Simulation summary

According to DFT (r2SCAN), a neutral Au vacancy in Mg3AuN (space group Pm-3m) (40-atom cell) has a mean outward shift of the defect site's first shell of neighbours of 0.089 Å and a largest shift of a host atom of 0.089 Å.
At the DFT (r2SCAN) level, the neutral V(Y) defect in Y-Rh-Bi compound YRhBi2 (space group P4/nmm) (32-atom cell) shows a mean outward shift of the defect site's first shell of neighbours of -0.017 Å and a largest shift of a host atom of 0.198 Å.
According to DFT (PBEsol), the neutral V(Nd) defect in hexagonal NdH3O3 (28-atom cell) has a mean outward shift of the defect site's first shell of neighbours of 0.158 Å and a largest shift of a host atom of 0.697 Å.
According to DFT (r2SCAN), the neutral Rh(Ge) defect (5-fold site) in La2Rh4AlGe3 (lanthanum rhodium aluminum germanide) (space group P-4m2) (30-atom cell) has a mean outward shift of the defect site's first shell of neighbours of 0.056 Å and a largest shift of a host atom of 0.387 Å.
According to r2SCAN+D3(BJ), the neutral V(S) defect (site 4 of 5) in Sn4PtS10 (tin platinum sulfide) (space group P-3m1) (45-atom cell) has a mean outward shift of the defect site's first shell of neighbours of 0.036 Å and a largest shift of a host atom of 0.699 Å.
According to DFT (r2SCAN), the neutral V(Ag) defect (site 2 of 2) in Pd-Au-Ag compound PdAuAg6 (space group P-6m2) (24-atom cell) has a mean outward shift of the defect site's first shell of neighbours of -0.032 Å and a largest shift of a host atom of 0.090 Å.
According to DFT (r2SCAN), a neutral Cd vacancy in MgCdZn4Te6 (space group P3m1) (48-atom cell) has a mean outward shift of the defect site's first shell of neighbours of -0.276 Å and a largest shift of a host atom of 0.290 Å.
According to DFT (r2SCAN), the neutral In(Al) defect (site 2 of 2) in Sc4InAl2N7 (scandium indium aluminum nitride) (space group Cm) (42-atom cell) has a mean outward shift of the defect site's first shell of neighbours of 0.124 Å and a largest shift of a host atom of 0.141 Å.
At the DFT (r2SCAN) level, the neutral V(Sc) defect (12-fold site) in Sc-Cu-Ga compound Sc3Cu6Ga5 (space group C2/m) (28-atom cell) shows a mean outward shift of the defect site's first shell of neighbours of -0.005 Å and a largest shift of a host atom of 0.142 Å.
At the DFT (r2SCAN) level, the neutral Ga(Sb) defect in Hf3Ti7Ga3Sb3 (hafnium titanium gallium antimonide) (space group P-62m) (32-atom cell) shows a mean outward shift of the defect site's first shell of neighbours of -0.056 Å and a largest shift of a host atom of 0.091 Å.
At the DFT (r2SCAN) level, the neutral V(Cd) defect (site 6 of 7) in Cd7SnS2Se6 (space group Cm) (32-atom cell) shows a mean outward shift of the defect site's first shell of neighbours of 0.067 Å and a largest shift of a host atom of 0.196 Å.
According to DFT (r2SCAN), a neutral Y-on-In antisite (next to 6 Pd) in YPtPdIn (space group P-3m1) (32-atom cell) has a mean outward shift of the defect site's first shell of neighbours of 0.027 Å and a largest shift of a host atom of 0.065 Å.
According to DFT (r2SCAN), a neutral Y vacancy in Y12Ni6Sn (space group Im-3) (38-atom cell) has a mean outward shift of the defect site's first shell of neighbours of -0.106 Å and a largest shift of a host atom of 0.353 Å.
According to DFT (r2SCAN), a neutral Cu-on-Se antisite (4-fold site) in CsCuZrSe3 (space group Cmcm) (36-atom cell) has a mean outward shift of the defect site's first shell of neighbours of 0.102 Å and a largest shift of a host atom of 0.125 Å.
At the DFT (r2SCAN) level, a neutral Ni vacancy in CoNi2 (space group Immm) (27-atom cell) shows a mean outward shift of the defect site's first shell of neighbours of -0.019 Å and a largest shift of a host atom of 0.034 Å.
According to DFT (r2SCAN), the neutral V(O) defect (site 1 of 2) in BaSr2Ti3O9 (barium strontium titanium oxide) (space group P-3m1) (30-atom cell) has a mean outward shift of the defect site's first shell of neighbours of 0.126 Å and a largest shift of a host atom of 0.147 Å.
According to DFT (r2SCAN), the neutral V(Al) defect (4-fold site) in ordered LaPd2Ga0.5Al1.5 (space group C222) (30-atom cell) has a mean outward shift of the defect site's first shell of neighbours of -0.024 Å and a largest shift of a host atom of 0.097 Å.
According to DFT (PBEsol), the neutral V(In) defect (site 4 of 5) in In-Sn-Bi compound In12SnBi3 (space group P4/mmm) (32-atom cell) has a mean outward shift of the defect site's first shell of neighbours of -0.071 Å and a largest shift of a host atom of 0.372 Å.
According to DFT (r2SCAN), the neutral Mg(Cu) defect (site 3 of 3) in Mg-Ir-Cu compound Mg4IrCu3 (space group P4/mmm) (32-atom cell) has a mean outward shift of the defect site's first shell of neighbours of 0.107 Å and a largest shift of a host atom of 0.108 Å.
According to DFT (r2SCAN), the neutral V(Y) defect (next to 3 Ge and 3 Te) in Y6Ge2BiTe3 (space group C2/m) (36-atom cell) has a mean outward shift of the defect site's first shell of neighbours of 0.057 Å and a largest shift of a host atom of 0.073 Å.
According to DFT (r2SCAN), the neutral V(Ni) defect (next to 2 Al and 10 Ni) in Ni-Al compound Ni8Al (space group I4/mmm) (27-atom cell) has a mean outward shift of the defect site's first shell of neighbours of -0.021 Å and a largest shift of a host atom of 0.067 Å.
According to DFT (r2SCAN), the neutral Vac(Ta) defect in Ta-V-Ru compound TaV2Ru (space group F-43m) (32-atom cell) has a mean outward shift of the defect site's first shell of neighbours of -0.088 Å and a largest shift of a host atom of 0.196 Å.
According to DFT (r2SCAN), the neutral V(As) defect (site 2 of 2) in In3PAsSb (space group Pm) (24-atom cell) has a mean outward shift of the defect site's first shell of neighbours of -0.199 Å and a largest shift of a host atom of 0.771 Å.
According to DFT (r2SCAN), the neutral V(P) defect (site 1 of 7) in In3GaAl3P7 (indium gallium aluminum phosphide) (space group Cm) (42-atom cell) has a mean outward shift of the defect site's first shell of neighbours of -0.166 Å and a largest shift of a host atom of 0.757 Å.